| compound | symmetry | case | functional | remark | result |
|---|---|---|---|---|---|
| O-site F in amorphous In-Zn mixed oxide ([In]:[Zn] = 2:1) | - | at an O site originally bonded to In at 2.11 Å, In at 2.14 Å, In at 2.16 Å, Zn at 2.39 Å | DD-PBE0 | a learned potential made the glass; not checked against measurements; one site in one model | O vacancy filling energy relative to ½F2 (q = 0 empty, q = +1 filled, E_F at the CBM, negative if exothermic) -5.23 eV; O vacancy filling energy relative to ½F2 (q = +2 empty, q = +1 filled, E_F at the CBM, negative if exothermic) -3.83 eV |
| densified a-SiO2 | - | one N2 molecule | r2SCAN+rVV10 | not checked against measurements; the glass is a bond-switching model | E(host + gas) − E(host) − E(free gas) at the most stable site (median of 5 cells) -0.02 eV; zero-point-corrected solution energy at the lowest-energy site (gas-phase reference, negative when bound, median over 5 cells) 0.03 eV |
| intact Al–O bond near the amorphous Al2O3/amorphous InGaZn4O7 interface | - | 2.9 Å into the amorphous Al2O3 from interface 1, total charge 0, reaction: Al-O + H2O → Al-OH + H-O | HSE06 + transition-state theory with a kT/h prefactor | one path at one site in one model; the bonds that change differ from those named; more than one step, with one saddle converged; not checked against measurements | log10(k_forward [s⁻¹]), ZPE included, at 125 °C -2.0; log10(k_forward [s⁻¹]), ZPE included, at 400 °C 4.3; decadic logarithm of the ZPVE-corrected rate constant of the reverse reaction in s⁻¹ at 125 °C 2.7; decadic logarithm of the ZPVE-corrected rate constant of the reverse reaction in s⁻¹ at 400 °C 7.1 |
| amorphous HfO2 between TaN(001) electrodes with 4.8 more O per nm² | - | O atom (bonded to 3 Hf at 2.09 to 2.33 Å and 1 Ta at 2.10 Å; 2.0 Å into the amorphous HfO2 from the electrode's outer plane) in a stack | r2SCAN ΔSCF | atoms' shifts narrowly missed their lab check; one small model of the interface; the stack has a lower, rebuilt form; the oxide's binding energies are probably too high | XPS binding energy of O 1s with respect to the Fermi level, calibrated to a single experimental line 531.07 eV |
| reaction Ru(EtCp)2* → Ru(EtCp)* + (EtCp)* on Ru(0001) precovered with 10.1 H per nm² | - | 1.59 nm² cell | harmonic transition-state theory on r2SCAN+rVV10//rev-vdW-DF2 | the same calculation in rev-vdW-DF2 missed its lab check on clean surfaces' barriers; the search may have missed a lower arrangement of the layer; DFT didn't follow the whole path; may be too fast, as any rise to the separated fragments isn't counted | base-10 logarithm of the forward reaction rate constant in s⁻¹ at 200 °C -2.4; base-10 logarithm of the forward reaction rate constant in s⁻¹ at 300 °C 0.3; base-10 logarithm of the forward reaction rate constant in s⁻¹ at 400 °C 2.2 |
| a-InGaZnO4 | - | In atom (bonded to 6 O at 2.15 to 2.28 Å), defect-free, quenched sample 1 | r2SCAN with semicore states | such values missed their lab check, which had only other elements; a learned potential made the glass | ¹¹⁵In quadrupolar coupling constant C_Q -144 MHz |
| diamond cubic Si | Fd-3m | interstitial Mo, neutral, 1e20 defects/cm³ | r2SCAN + T-matrix and Boltzmann transport | this method missed its lab check | mean phonon-defect scattering rate at 1 THz (force-constant perturbation only) 0.027 ns⁻¹; mean phonon-defect scattering rate at 1.5 THz (force-constant perturbation only) 0.16 ns⁻¹; mean phonon-defect scattering rate at 2 THz (force-constant perturbation only) 0.70 ns⁻¹; mean phonon-defect scattering rate at 3 THz (force-constant perturbation only) 14 ns⁻¹; mean phonon-defect scattering rate at 4 THz (force-constant perturbation only) 120 ns⁻¹; mean phonon-defect scattering rate at 6 THz (force-constant perturbation only) 140 ns⁻¹ |
| scission of surface-bound Ti(HF)NF2 into surface-bound TiNF2 and HF on the N/Ti termination of TiN(100) | - | - | harmonic transition-state theory on RPBE//rev-vdW-DF2 | a bond is so stretched that an adsorbate may be little more than its pieces; freeing the products takes more than this barrier; a reactant or product has no intact minimum | base-10 logarithm of the forward reaction rate constant in s⁻¹ at 200 °C 12.9; base-10 logarithm of the forward reaction rate constant in s⁻¹ at 300 °C 12.9; base-10 logarithm of the forward reaction rate constant in s⁻¹ at 400 °C 13.0 |
| TiSi | Pnma, #62 | migration of the B interstitial, in the fastest direction, along [010], under 1 bar each of B2H6 and H2, as if the solution stayed dilute and no compound formed | r2SCAN+rVV10 + harmonic transition-state theory on rescaled r2SCAN geometries and vibrations | not checked against measurements; beyond the dilute limit, so only a formal value | log₁₀[Φ/(atoms m⁻¹ s⁻¹)] at 800 °C 13.2 |
| cleavage of the Si–N bond by aqueous OH⁻ in the Si(OH)3-N(CH3)2 cluster model of SiCN | - | 3 further explicit waters, etchant at 1 mol/L, associative path | ωB97M-V/SMD//B3LYP-D4 | this method missed its lab check; the change with temperature is unreliable; ωB97M-V's Si-N barriers are far below those from measured etch rates | Gibbs energy of activation at 80 °C taken as the largest increase from the reactants or any preceding minimum 53.4 kJ mol⁻¹; lg(k/s⁻¹) per bond from Eyring theory at 80 °C and c(etchant) = 1 mol/L 5.0 |
| gas-phase dissociation Mo(NtBu) → Mo + NtBu | - | - | CCSD(T)//ωB97X-D3(BJ) | not checked against measurements; some of this molecule's thresholds have a large triples correction; a ground state's spin is unsure; spin-contaminated | 0 K bond dissociation energy 3.75 eV |
| atomic Ti adlayer on Al-terminated Al3Ti(110) | - | 1.4 nm² cell | r2SCAN+rVV10//rev-vdW-DF2 | not checked against measurements | adlayer formation energy per adsorbate at 0.7/nm², with bulk Ti as the reference state 0.58 eV |
| perovskite-type RbTaO3 | - | stress-free, space group Amm2 | r2SCAN+rVV10 | not checked against measurements; one mode may be slightly unstable | mean distance between rubidium and its coordinating neighbours 2.850 Å; shortest nearest-neighbour bond length at Rb sites 2.817 Å; effective co-ordination number of rubidium 12.0; maximum displacement of rubidium atoms from their ideal sites 0.04 Å; mean distance between tantalum and its coordinating neighbours 2.005 Å; shortest nearest-neighbour bond length at Ta sites 1.940 Å |
| bare (-111) surface of monoclinic ZrO2 | - | C atom (bonded to 3 H and C; one of 2 alike) of intact adsorbed iPrOH, coverage 0.75 per nm² | HSE06 ΔSCF on r2SCAN+rVV10 geometries | its lab check passed, but had no case like this | E_B(C 1s) (adsorbate-free surface E_vac = 0, calibrated to one experimental line) 290.30 eV |
| gas-phase reaction Ta(SiH3)F4 → TaF4 + SiH3 | - | - | a collision-limit estimate on r2SCAN-D4//PBE0-D3(BJ) | not checked against measurements | upper-limit estimate of log10(k_∞ / s⁻¹) at T = 200 °C -5.3; upper-limit estimate of log10(k_∞ / s⁻¹) at T = 300 °C -1.2; upper-limit estimate of log10(k_∞ / s⁻¹) at T = 400 °C 1.7 |
| ZrAu3 | Pmmn, #59 | averaged over orientations, single crystal with fully diffuse surfaces, with the a axis shorter than b | r2SCAN + a Boltzmann size-effect model | not checked against measurements; its bulk resistivity comes from a calculation that missed its lab check | square-wire resistivity at 295 K and 5 nm linewidth 62.8 μΩ cm; square-wire resistivity at 295 K and 10 nm linewidth 46.6 μΩ cm; square-wire resistivity at 295 K and 20 nm linewidth 38.7 μΩ cm; square-wire resistivity at 295 K and 50 nm linewidth 34.3 μΩ cm |
| otherwise hydrogen-terminated Si(001) 2x1 surface | - | reaction F* + H* → HF(g) (recombinative desorption) at neighbouring atoms of two dimers in one row (Ge-F and Ge-H), 2.36 nm² cell | transition-state theory on rev-vdW-DF2//r2SCAN+rVV10 | r2SCAN+rVV10 missed its lab check on barriers; a state with two lone dangling bonds may have a lower, spin-polarized form; the products lie above the transition state | log10 of the rate coefficient for crossing the barrier, in s⁻¹, at 400 °C 1.3; log10 of the rate coefficient for crossing the barrier, in s⁻¹, at 600 °C 4.0; log10 of the rate coefficient for crossing the barrier, in s⁻¹, at 800 °C 5.7; log10 of the rate coefficient for crossing the barrier, in s⁻¹, at 1000 °C 6.9 |
| RuFCl3 → RuCl3 + F (gas phase) | - | - | ωB97M-V//ωB97X-D3(BJ) | not checked against measurements; a ground state's spin is unsure | 0 K bond dissociation energy 3.23 eV |
| amorphous Ga2O3 | - | Ga atom (bonded to 5 O at 1.88 to 2.01 Å) (the 3rd highest in coupling of 3 such), defect-free, quenched sample 3 | DFT (r2SCAN) | such values missed their lab check; a learned potential made the glass | NQCC C_Q for Ga-71 -12.5 MHz; quadrupole asymmetry parameter η 0.19 |
| amorphous oxide with a metal composition of In:Ga:Zn = 2:3:1 | - | In atom (neighbours O at 2.06, 2.08, 2.10 and 2.16 Å; nearest metal Ga at 3.19 Å; 4.06 Å from the defect) at an O vacancy (charge +1; the missing O was bonded to 1 In, 1 Ga and 1 Zn; nearest metals Ga at 1.7 Å, Zn at 2.0 Å, In at 2.1 Å, In at 3.2 Å and Zn at 3.5 Å) | LAK on r2SCAN geometries | a learned potential made the glass; this form is never the stable one in HSE06 | site-projected s spin magnetisation (PAW sphere) 0.007 electrons; on-site p spin magnetisation within the PAW radius 0.003 electrons; d-orbital spin population in the atom's PAW sphere 0.000 electrons |
| a-In2O3 | - | O atom (bonded to 4 In; 3.68 Å from the defect) at interstitial H (charge +1; as a hydroxyl; nearest metals In at 2.5 Å, In at 2.5 Å, In at 2.6 Å, In at 2.7 Å and In at 2.8 Å) | DFT (r2SCAN) | such values missed their lab check; a learned potential made the glass | ¹⁷O quadrupolar coupling constant C_Q -2.23 MHz; quadrupole asymmetry parameter η 0.73 |
| Cu | Fm-3m | Bi on Cu's site at the extrinsic stacking fault on (111) | PBEsol on r2SCAN geometries | not checked against measurements | segregation energy at the site closest to the fault plane (negative = bound) -0.135 eV |
| vacancy-compensated Ga-doped Pca2₁ ZrO2, Ga on 6.25% of cation sites and vacancies on 1.56% of O sites | - | stress-free, one quasi-random Zr30Ga2O63 cell | hybrid DFT (HSE06) | not checked against measurements | theoretical energy gap (counting any defect levels) 5.19 eV |
| otherwise uncovered silicon (001) surface with 2×1 periodicity | - | reaction Cl* + H* → HCl(g) (recombinative desorption) at neighbouring atoms of two dimers in one row (Si-Cl and Sn-H), 2.36 nm² cell | HSE06-D3(BJ)//r2SCAN+rVV10 | r2SCAN+rVV10 missed its lab check on barriers; a state with two lone dangling bonds may have a lower, spin-polarized form; the saddle may be that of another motion | E_act 1.75 eV; reverse activation energy from the adsorbed products 0.00 eV; max(E_j − E_i) over all states i and later states j of the reaction path, including the desorbed state 1.83 eV |